Computed values

interstitial N2 molecule in 10:1:1 amorphous In-Ga-Zn oxide (ratio In:Ga:Zn), mean over sites next to voids; HISS (remark: a learned potential made the glass; not checked against measurements; a lower hop is often missed; one hop doesn't show how mobile it is); lowest barrier for an elementary N2 migration step at charge 0 1.28 eV
interstitial O in non-crystalline In-Ga oxide of metal ratio In:Ga = 2:1, per-site values, averaged; HISS (remark: a learned potential made the glass; not checked against measurements; it may sooner change its charge at some sites; a lower hop is often missed); lowest single-hop barrier (charge -2, the spare oxide ion moves on) 0.94 eV
F interstitial in 2:1:3 (In:Ga:Zn) amorphous In-Ga-Zn oxide, per-site values, averaged; HSE06 (relaxed in HSE06) (remark: a learned potential made the glass; not checked against measurements; a lower hop is often missed; one hop doesn't show how mobile it is); minimum single-hop activation energy for F migration, q = -1 0.94 eV
chlorine substituting for oxygen in amorphous indium gallium oxide with In:Ga = 1:1, per-site values, averaged; HSE06 (relaxed in HSE06) (remark: a learned potential made the glass; not checked against measurements; a lower hop is often missed; one hop doesn't show how mobile it is); minimum single-hop activation energy for Cl migration, q = +1 1.90 eV
interstitial Cl in amorphous In-Ga oxide (In:Ga = 1:2), mean over sites; DFT (r2SCAN) (remark: a learned potential made the glass; not checked against measurements; a lower hop is often missed; one hop doesn't show how mobile it is); minimum single-hop activation energy for Cl migration, q = -1 1.44 eV
interstitial H in non-crystalline In-Al oxide of metal ratio In:Al = 2:1, per-site values, averaged; HSE06 (relaxed in HSE06) (remark: a learned potential made the glass; not checked against measurements; in r2SCAN it would probably ionise first at some sites); lowest elementary-step migration energy of metal-bound H to another metal, charge -1 0.83 eV
an O vacancy in amorphous In2O3 (in cells of 150 atoms), mean over sites; DD-PBE0 (remark: a learned potential made the glass; not checked against measurements); lowest single-hop barrier, charge +2, vacancy moving 0.59 eV
O vacancy with one H inside, in amorphous InTiO (cation ratio In:Ti = 5:1), per-site values, averaged; HSE06 (relaxed in HSE06) (remark: a learned potential made the glass; not checked against measurements; in r2SCAN it would probably ionise first at some sites); ΔE‡ of the lowest-barrier hop from H on metal to hydroxyl, defect charge +1 1.13 eV; lowest elementary-step migration energy of metal-bound H to another metal, charge +1 1.37 eV
interstitial H in amorphous Sn-Zn oxide (Sn:Zn = 1:2), mean over sites; HSE06 (relaxed in HSE06) (remark: a learned potential made the glass; not checked against measurements); lowest single-hop barrier, charge +1, proton hopping to another O 0.63 eV
O interstitial in 3:2:1 (In:Ga:Zn) amorphous In-Ga-Zn oxide, per-site values, averaged; HSE06 (relaxed in HSE06) (remark: a learned potential made the glass; not checked against measurements; it may sooner change its charge at most sites; a lower hop is often missed); lowest single-hop barrier (charge 0, the O-O bond passes to another pair of O) 1.46 eV